Crystal; Symmetry; Method; Largest atomic spin magnetic moment [μ_B]
sodium lithium vanadium oxide Na3LiV2O7; C2221, no. 20; DFT (r2SCAN); 0.000
lithium cobalt vanadium oxide Li2CoV3O10; Pm, no. 6; PBE+U; 2.940